{"formula": "Al5P3As2", "sg": "C2", "case": "on the lattice of Ga5P3As2", "xc": "r²SCAN", "avg. NN distance rNN [angstrom]": 2.381, "average distance from the Al site to its 4 nearest neighbors [angstrom]": 2.397}
{"formula": "InB3NP3", "sg": "Pm", "xc": "GGA-PBEsol", "reflectance at 589 nm [%]": 36.30, "refractive index at 193 nm": 1.577, "193 nm extinction coefficient": 2.242}
{"formula": "Ca2V3O8", "sg": "C2/m, monoclinic", "case": "-1.5% isotropic strain within the (001) plane", "xc": "DFT-LDA", "D(E) averaged from about 0.4 eV below to about 0.4 eV above EF [states/eV per atom]": 0.460, "DOS spin polarization near EF [%]": 92.85, "maximum site-projected spin moment [Bohr magnetons]": 1.067}
{"formula": "Au2InSn", "sg": "R3m, rhombohedral", "xc": "r²SCAN", "remark": "doubtful", "D(E) averaged from about 0.4 eV below to about 0.4 eV above EF [states/eV per atom]": 0.361}
{"formula": "Co3Ru3Al5Ge", "sg": "Cmm2", "xc": "r²SCAN", "ΔEf [eV atom⁻¹]": -0.6}
{"formula": "Ga3Al2SbN3As3", "sg": "P31m", "xc": "LAK", "remark": "doubtful: it includes the strain energy of another functional's geometry", "ΔEf [eV atom⁻¹]": 0.0}
{"formula": "ZrRuMnAl", "sg": "F-43m, cubic", "case": "+0.8% uniaxial deformation along [001]", "xc": "r²SCAN", "D(E) averaged from about 0.2 eV below to about 0.2 eV above EF [states/eV per atom]": 0.781, "average Fermi velocity [10⁵ m/s]": 2.784, "DOS spin polarization near EF [%]": -34.01, "maximum site-projected spin moment [Bohr magnetons]": 3.406}
{"formula": "MnPtPd2", "sg": "P4/mmm, tetragonal", "xc": "HSE", "calculated bandgap energy [eV]": 0.0}